* ZnSiN2 (zinc silicon nitride) in P3m1, neutral vacant N site (next to 1 Si), 36-atom cell: LDA (remark: doubtful) total magnetic moment per cell 0.262 μ_B, maximum spin magnetic moment on a single atom 0.064 μ_B
* RuCuAl4 in I422, (1 0 0) surface plane, 12.0 Å film: GGA-PBE γ_surf 1.6 J m-2
* YAlO3 (yttrium monoaluminate) in Imma, neutral vacant Y site, 40-atom cell, from the pure elements: GGA-PBE (remark: doubtful: it includes the strain energy of another functional's geometry) formation enthalpy 12.2 eV
* HfTa2NbN4 in P-6m2, Zr-on-Hf substitution, 1 in 4: GGA-PBEsol lattice parameter a 2.985 angstrom, cell length c 11.04 angstrom, average distance from the dopant site to its 6 nearest neighbors 2.258 angstrom, relative change in volume per atom 0.176 %